First-principles data

## tBuCOOH adsorbed on Si0.5Ge0.5(100)-(2×1), with one H on each dimer atom, coverage 0.82 per nm², intact
r2SCAN+rVV10 results
remark: one random arrangement of the alloy; at best metastable, as a reacted form is lower in r2SCAN+rVV10
net atoms-in-molecules (Bader) charge on the adsorbate: -0.03 e
E_vac(after adsorption) − E_vac(before adsorption): -0.41 eV

## IrCp(CO) adsorbed on Ir(211)
rev-vdW-DF2 results
net QTAIM charge on the adsorbate: -0.15 e
ΔΦ upon adsorption (1 adsorbate per 1.09 nm²): -0.78 eV
maximum harmonic vibrational wavenumber of the adsorbate: 3116 cm^-1

## MoI bound to the silicon-terminated (101̄1) face of hexagonal-phase MoSi₂
rev-vdW-DF2 results
net QTAIM charge on the adsorbate: -0.10 e
ΔΦ upon adsorption (1 adsorbate per 1.07 nm²): 0.07 eV
maximum harmonic vibrational wavenumber of the adsorbate: 288 cm^-1

## CHCCH on the Co/Si-terminated (110) surface of CoSi₂
rev-vdW-DF2 results
net QTAIM charge on the adsorbate: -1.54 e
ΔΦ upon adsorption (1 adsorbate per 1.21 nm²): -0.27 eV
maximum harmonic vibrational wavenumber of the adsorbate: 3064 cm^-1

## HCO adsorbed on the Rh(211) surface
rev-vdW-DF2 results
net QTAIM charge on the adsorbate: -0.57 e
ΔΦ upon adsorption (1 adsorbate per 1.07 nm²): -0.02 eV
maximum harmonic vibrational wavenumber of the adsorbate: 2341 cm^-1

## SiH2(NEt2)2 adsorbed on bare NiSi(010), in the setting Pnma, whose b is the shortest axis, coverage 0.44 per nm², intact
r2SCAN+rVV10 results
remark: the thin slab distorts; the surface is metastable, as it has a lower form
net atoms-in-molecules (Bader) charge on the adsorbate: -0.18 e
adsorption-induced work function change: -0.89 eV

## N₂ adsorbate on 4H-SiC(0001) with a complete Si–OH termination layer, molecular adsorption, coverage 1.02 nm⁻²
r2SCAN+rVV10 results
remark: an idealized termination
net atoms-in-molecules (Bader) charge on the adsorbate: 0.00 e
E_vac(after adsorption) − E_vac(before adsorption): 0.00 eV

## EtI adsorbed on amorphous SiO2 with 2.1 OSiMe3 and 2.1 OH per nm², molecular adsorption, coverage 0.69 nm⁻²
r2SCAN+rVV10 results
remark: distant slab atoms move, so it may depend on the cell's size; one small patch, and a learned potential made the glass; the surface is metastable, as it has a lower form
net atoms-in-molecules (Bader) charge on the adsorbate: 0.03 e
E_vac(after adsorption) − E_vac(before adsorption): 0.16 eV